First-principles data

compound  symmetry  method  remark  hole mass (harmonic mean over directions) [m_e]
HfO6Sr2Ti  Amm2  r²SCAN  doubtful  1.309